Computed values

Within harmonic transition-state theory on r2SCAN+rVV10//rev-vdW-DF2, the surface reaction CoH* + H* = Co* + H2* on the (0001) facet of Co (remark: the same calculation in rev-vdW-DF2 missed its lab check on barriers; probably too high; only an estimate, as no saddle converged) is found to have a log10 of the forward rate constant in s⁻¹ (200 °C, per site at unit coverages) of 4.6, a log10 of the forward rate constant in s⁻¹ (300 °C, per site at unit coverages) of 6.3, a log10 of the forward rate constant in s⁻¹ (400 °C, per site at unit coverages) of 7.6 and a log10 of the backward rate constant in s⁻¹ (300 °C, per site at unit coverages) of 11.1.

Within harmonic transition-state theory on optB88-vdW//rev-vdW-DF2, CH2CCHCH* dissociation to CHCHCCH* + H* at the (111) surface of rhodium (remark: the same calculation in rev-vdW-DF2 missed its lab check on barriers) is found to have a log10 of the forward rate constant in s⁻¹ (200 °C) of 7.6, a log10 of the forward rate constant in s⁻¹ (300 °C) of 8.5, a log10 of the forward rate constant in s⁻¹ (400 °C) of 9.2 and a log10 of the backward rate constant in s⁻¹ (300 °C, per site at unit coverages) of 7.7.

H atom transfer from adsorbed CH3CHO to the Al-terminated RuAl(100) surface, leaving CH3CO* was studied in harmonic transition-state theory on RPBE//rev-vdW-DF2, where its log10 of the forward rate constant in s⁻¹ (200 °C) equals 6.9, its log10 of the forward rate constant in s⁻¹ (300 °C) equals 8.0, its log10 of the forward rate constant in s⁻¹ (400 °C) equals 8.7, its log10 of the backward rate constant in s⁻¹ (300 °C, per site at unit coverages) equals 8.6 and its log10 of the reaction probability per collision from the gas (300 °C) equals -1.0.

the reaction HCl* → Cl* + H* on Si-terminated tetragonal WSi2(112) was studied in harmonic transition-state theory on optB88-vdW//rev-vdW-DF2 (remark: the same calculation in rev-vdW-DF2 missed its lab check on barriers), where its log10 of the forward rate constant in s⁻¹ (200 °C) equals 9.8, its log10 of the forward rate constant in s⁻¹ (300 °C) equals 10.1, its log10 of the forward rate constant in s⁻¹ (400 °C) equals 10.4, its log10 of the backward rate constant in s⁻¹ (300 °C, per site at unit coverages) equals -5.0 and its log10 of the reaction probability per collision from the gas (300 °C) equals -1.5.